Calculated properties

We ran DFT (PBEsol) on a neutral missing Y atom (V_Y) (next to 16 Ga) in intermetallic Y2PdGa7 in P4mm (30-atom supercell) and found that its density of states within about 0.4 eV of the Fermi level is 0.322 states/eV per atom.
We ran r²SCAN+rVV10 on a neutral Cu-on-Co antisite defect (Cu_Co) in intermetallic CoNi3Cu4 in P4mm (32-atom supercell) and found that its density of states within about 0.4 eV of the Fermi level is 0.721 states/eV per atom, its spin polarisation near the Fermi level is -57.09 %, its net spin moment of the cell is 12.72 μB and its largest spin moment on one atom is 2.076 μB.
When substitutional Bi on the Nb site (Bi_Nb) in beta-W-type Nb3In (sublattice concentration 1/24) is calculated with r2SCAN meta-GGA, the density of states within about 0.4 eV of the Fermi level is 0.970 states/eV per atom.
When a neutral Ir vacancy in RuIrNi2Al4 in R-3m (32-atom cell) is calculated with r2SCAN meta-GGA, the density of states within about 0.4 eV of the Fermi level is 0.386 states/eV per atom.
We ran r2SCAN meta-GGA on substitutional Ge on the Ga site (Ge_Ga) in intermetallic ScGaAl in P-6m2 (sublattice concentration 1/12) and found that its density of states within about 0.4 eV of the Fermi level is 0.339 states/eV per atom.
When Mo substituting for Fe in FeCuGe4 in Fmmm (1 in 4) is calculated with DFT (PBEsol), the density of states within about 0.4 eV of the Fermi level is 0.452 states/eV per atom.
When a neutral Hf-on-Ir antisite defect (Hf_Ir) (12-fold site) in HfIr6Si4 (hafnium iridium silicide) in P-6m2 (33-atom supercell) is calculated with HSEsol, the density of states within about 0.4 eV of the Fermi level is 0.307 states/eV per atom.
We ran AM05 on substitutional In on the Ru site (In_Ru) in B2 ruthenium monosilicide (sublattice concentration 1/16) and found that its density of states within about 0.4 eV of the Fermi level is 0.280 states/eV per atom.
When Fe14GaGe (iron gallium germanide) in Cmmm is calculated with r2SCAN meta-GGA, the density of states within about 0.4 eV of the Fermi level is 0.602 states/eV per atom, the spin polarisation near the Fermi level is -42.56 % and the largest spin moment on one atom is 2.848 μB.
We ran SOGGA on intermetallic Mg2Zr2Ti in I4/mmm and found that its density of states within about 0.4 eV of the Fermi level is 0.774 states/eV per atom.
We ran HSE06 hybrid DFT on Hf6Zr2C4N in C2/m (remark: doubtful: the average over energy may be far from the value at the Fermi level itself, and can even change the other way) and found that its density of states within about 0.4 eV of the Fermi level is 0.266 states/eV per atom.
We ran WC on substitutional Cu on the Fe site (Cu_Fe) in LaCrFeP2 (lanthanum chromium iron phosphide) in I-4m2 (sublattice concentration 1/5) and found that its density of states within about 0.4 eV of the Fermi level is 0.692 states/eV per atom, its spin polarisation near the Fermi level is -12.66 %, its net spin moment of the cell is 13.93 μB and its largest spin moment on one atom is 1.623 μB.
We ran DFT-LDA on substitutional Ag on the Ir site (Ag_Ir) (site 2 of 3) in intermetallic Ir5Rh4Co in P4/mmm (x_Ag = 20%) and found that its density of states within about 0.4 eV of the Fermi level is 1.220 states/eV per atom, its spin polarisation near the Fermi level is -4.85 %, its net spin moment of the cell is 1.416 μB and its largest spin moment on one atom is 1.293 μB.
When dizirconium silicide in I4/mcm is calculated with optB88-vdW, the density of states within about 0.4 eV of the Fermi level is 0.617 states/eV per atom.
When substitutional Hf on the Mo site (Hf_Mo) (site 3 of 3) in intermetallic Ta6WMo5 in C2/m (sublattice concentration 1/10) is calculated with optPBE-vdW, the density of states within about 0.4 eV of the Fermi level is 0.790 states/eV per atom.
When substitutional Li on the Ag site (Li_Ag) (site 3 of 3) in intermetallic AuAg5In2 in Pbam (sublattice concentration 1/20) is calculated with r2SCAN meta-GGA, the density of states within about 0.4 eV of the Fermi level is 0.277 states/eV per atom.
When AgMnTiS4 in Imma is calculated with AM05, the density of states within about 0.4 eV of the Fermi level is 0.500 states/eV per atom and the largest spin moment on one atom is 3.054 μB.
When substitutional Zn on the Ni site (Zn_Ni) in MgLaNi2Si2 (magnesium lanthanum nickel silicide) in C2/m (sublattice concentration 1/8) is calculated with r2SCAN meta-GGA, the density of states within about 0.4 eV of the Fermi level is 0.539 states/eV per atom.
We ran DFT (PBEsol) on substitutional Pt on the Ir site (Pt_Ir) in intermetallic CrFe4Ir in F-43m (sublattice concentration 1/4) (remark: doubtful) and found that its density of states within about 0.4 eV of the Fermi level is 0.888 states/eV per atom, its spin polarisation near the Fermi level is 2.68 %, its net spin moment of the cell is 21.98 μB and its largest spin moment on one atom is 2.102 μB.
When substitutional Br on the Se site (Br_Se) (next to 1 Nb and 2 Se) in a sheet of NbSe5 (niobium selenide) (sublattice concentration 1/30) is calculated with r²SCAN-L, the density of states within about 0.4 eV of the Fermi level is 0.351 states/eV per atom.
When a neutral interstitial C atom (C_i) in intermetallic Ir7Zn in Fm-3m (32-atom supercell) is calculated with HSE06 hybrid DFT (remark: doubtful), the density of states within about 0.4 eV of the Fermi level is 0.515 states/eV per atom.
We ran r²SCAN+rVV10 on substitutional Bi on the Pb site (Bi_Pb) in intermetallic PtPb2 in I4/mcm (sublattice concentration 1/16) and found that its density of states within about 0.4 eV of the Fermi level is 0.451 states/eV per atom.
We ran GAM on substitutional K on the La site (K_La) in La2Zn3GaGe4 (lanthanum zinc gallium germanide) in C222 (sublattice concentration 1/6) and found that its density of states within about 0.4 eV of the Fermi level is 0.396 states/eV per atom.
We ran r²SCAN+rVV10 on intermetallic Ti4NiCu in P4/mmm and found that its density of states within about 0.4 eV of the Fermi level is 0.705 states/eV per atom.
When IrPt4NiSi4 (iridium platinum nickel silicide) in Pm is calculated with DFT (PBEsol), the density of states within about 0.4 eV of the Fermi level is 0.398 states/eV per atom.
When a neutral missing Fe atom (V_Fe) in Mn5FeGe3 (manganese iron germanide) in P63/mcm (36-atom supercell) is calculated with HSE06 hybrid DFT, the density of states within about 0.4 eV of the Fermi level is 0.385 states/eV per atom, the spin polarisation near the Fermi level is -29.91 %, the net spin moment of the cell is 81.2 μB and the largest spin moment on one atom is 3.865 μB.
When a neutral missing Ti atom (V_Ti) (site 1 of 2) in Nb2Ti3C5 (niobium titanium carbide) in R-3m (40-atom supercell) is calculated with HSE06 hybrid DFT (remark: doubtful: the cell's symmetry or starting geometry may have kept it from a lower structure), the density of states within about 0.4 eV of the Fermi level is 0.205 states/eV per atom.
When substitutional Sb on the Sn site (Sb_Sn) (next to 3 Ag and 6 Lu) in intermetallic LuAgSn in P31m (sublattice concentration 1/9) is calculated with r2SCAN meta-GGA, the density of states within about 0.4 eV of the Fermi level is 0.224 states/eV per atom.
When ZrTiSn2S8 (zirconium titanium tin sulfide) in P2/m is calculated with rVV10, the density of states within about 0.4 eV of the Fermi level is 0.212 states/eV per atom.
We ran DFT (PBEsol) on a neutral Mg vacancy in CaMg4Ag2 in P42/mnm (28-atom cell) and found that its density of states within about 0.4 eV of the Fermi level is 0.433 states/eV per atom.
We ran HISS on Zr5TiN6 in P-3m1 and found that its density of states within about 0.4 eV of the Fermi level is 0.287 states/eV per atom.
When GaSnBi in Cm is calculated with DFT-LDA, the density of states within about 0.4 eV of the Fermi level is 0.487 states/eV per atom.